Calculations on one impact of a neutral 4 eV Xe atom on bare Pt(111) (incident at 45° from the normal, on a line that passes 1.72 Å from Pt at the top and 1.99 Å from Pt at the top, slab at 0 K, at the moment of the greatest force on the projectile) with r²SCAN (remark: not checked against measurements; one trajectory, not a mean) yield a potential energy referenced to the undisturbed surface and a distant projectile of 1.41 eV.